Computed values

LuAuGe in P63mc, +1.5% uniaxial strain along [11-20], other dimensions held by DFT (PBE) → mean distance to the nearest neighbour 2.763 Å, shortest distance from Au to its first shell of neighbours 2.668 Å, longest distance from Au to its first shell of neighbours 2.958 Å
zinc sulphide (ZnS) in R3m, under +4.5% shear between [11-20] and [0001] by DFT (PBE) → mean distance to the nearest neighbour 2.350 Å, shortest distance from S to its first shell of neighbours 2.349 Å, longest distance from S to its first shell of neighbours 2.369 Å
cesium silver antimony chloride double perovskite in Fm-3m, under +5.4% shear between [110] and [001] by DFT (PBEsol) → mean distance to the nearest neighbour 2.844 Å, shortest distance from Sb to its first shell of neighbours 2.638 Å, longest distance from Sb to its first shell of neighbours 2.639 Å
Sr2HfSnO6 in I4/m, with the lattice vectors of Sr2TiSnO6 by r2SCAN meta-GGA → mean distance to the nearest neighbour 2.122 Å, mean distance from the Hf site to its 6 nearest neighbours 2.025 Å
Ga5AlN6 in P3m1, +1% uniaxial strain along [11-20], other dimensions held by DFT (PBEsol) → mean distance to the nearest neighbour 1.936 Å, shortest distance from N to its first shell of neighbours 1.899 Å, longest distance from N to its first shell of neighbours 1.962 Å
bismuth (Bi), two-dimensional crystal by DFT (PBEsol) → mean distance to the nearest neighbour 2.969 Å, height between the outermost atoms 2.950 Å, lattice constant a 4.548 Å, lattice constant b 4.827 Å, mean distance from the Bi site to its 3 nearest neighbours 3.043 Å
SnPbSi6 in R3m, with the lattice vectors of SnGeSi6 by DFT (PBE) → mean distance to the nearest neighbour 2.403 Å, mean distance from the Pb site to its 4 nearest neighbours 2.597 Å
Ca2ZrTiO6 in P4/mmm, with the lattice vectors of Pb2ZrTiO6 by DFT (PBE) → mean distance to the nearest neighbour 2.155 Å, mean distance from the Ca site to its 12 nearest neighbours 2.892 Å
GeSc2Te4, sheet, +1.2% biaxial strain in its plane by rev-vdW-DF2 → mean distance to the nearest neighbour 2.852 Å, height between the outermost atoms 10.87 Å, shortest distance from Te to its first shell of neighbours 2.791 Å, longest distance from Te to its first shell of neighbours 3.043 Å
Sr2YInTe5 in P21, with the lattice vectors of Ba2YInTe5 by DFT (PBE) → mean distance to the nearest neighbour 3.045 Å, mean distance from the Sr site to its 8 nearest neighbours 3.637 Å
hafnium nitride (HfN) in P63/mmc, +1.6% [0001] uniaxial strain, lateral dimensions fixed by DFT (PBE) → mean distance to the nearest neighbour 2.284 Å, shortest distance from Hf to its first shell of neighbours 2.284 Å, longest distance from Hf to its first shell of neighbours 2.284 Å
β-quartz germania by DFT (PBE) (remark: doubtful) → mean distance to the nearest neighbour 1.750 Å, mean distance from the Ge site to its 4 nearest neighbours 1.750 Å
BaCaZrNbO6 in F-43m, on the lattice of BaSrZrNbO6 by DFT (PBEsol) → mean distance to the nearest neighbour 2.195 Å, mean distance from the Ca site to its 12 nearest neighbours 2.897 Å
PbZnS2 in R-3m, on the lattice of PbCdS2 by DFT (PBEsol) → mean distance to the nearest neighbour 2.748 Å, mean distance from the Zn site to its 6 nearest neighbours 2.665 Å
SnSeTe, two-dimensional crystal by DFT (PBEsol) → mean distance to the nearest neighbour 2.856 Å, height between the outermost atoms 4.038 Å, lattice constant a 3.663 Å, mean distance from the Sn site to its 6 nearest neighbours 2.934 Å
SnSSe, two-dimensional crystal by DFT (PBE) → mean distance to the nearest neighbour 2.694 Å, height between the outermost atoms 3.335 Å, lattice constant a 3.700 Å, mean distance from the Sn site to its 6 nearest neighbours 2.711 Å
ordered ZnS0.625Se0.375 in P3m1, (0001)-plane biaxial strain: +3%, cell clamped out of plane by DFT (PBEsol) → mean distance to the nearest neighbour 2.381 Å, shortest distance from S to its first shell of neighbours 2.343 Å, longest distance from S to its first shell of neighbours 2.404 Å
SnHgSe2 in Cm, +1% biaxial strain in the (001) plane, other dimensions held by PBE+D3(BJ) → mean distance to the nearest neighbour 2.673 Å, shortest distance from Sn to its first shell of neighbours 2.630 Å, longest distance from Sn to its first shell of neighbours 2.761 Å
BaLaGaO4 in I4mm, [001] axis strained uniaxially by +3% by DFT (PBE) (remark: doubtful) → mean distance to the nearest neighbour 2.153 Å, longest distance from O to its first shell of neighbours 2.679 Å
antifluorite lithium sulfide in Fm-3m, (110)-plane biaxial strain: +3.6%, cell clamped out of plane by DFT (PBE) → mean distance to the nearest neighbour 2.502 Å, shortest distance from Li to its first shell of neighbours 2.502 Å, longest distance from Li to its first shell of neighbours 2.555 Å
TiSi2O6 in C2, (001)-plane biaxial strain: +1.6%, cell clamped out of plane by DFT (PBEsol) → mean distance to the nearest neighbour 1.648 Å, shortest distance from Si to its first shell of neighbours 1.627 Å, longest distance from Si to its first shell of neighbours 1.632 Å
ordered Ge0.5Si2.5N4 in Pm, (100)-plane biaxial strain: -3.6%, cell clamped out of plane by DFT (PBEsol) → mean distance to the nearest neighbour 1.703 Å, shortest distance from Ge to its first shell of neighbours 1.754 Å, longest distance from Ge to its first shell of neighbours 1.802 Å
CdI2-type hafnium diselenide, under +3.6% shear between [11-20] and [0001] by PBE+D3(BJ) → mean distance to the nearest neighbour 2.666 Å, shortest distance from Se to its first shell of neighbours 2.666 Å, longest distance from Se to its first shell of neighbours 2.671 Å
Mg2ZrTiS6 in R3, -3% uniaxial strain along [11-20], other dimensions held by DFT (PBE) → mean distance to the nearest neighbour 2.451 Å, shortest distance from Ti to its first shell of neighbours 2.374 Å, longest distance from Ti to its first shell of neighbours 2.498 Å